Compound  Space group  Functional  Result
VCu2LiF7  C2/c  PBE+U  largest spin moment on one atom 1.880 μB
ZrTiSi2  Pmn21  PW91  density of states within about 0.2 eV of the Fermi level 0.307 states/eV per atom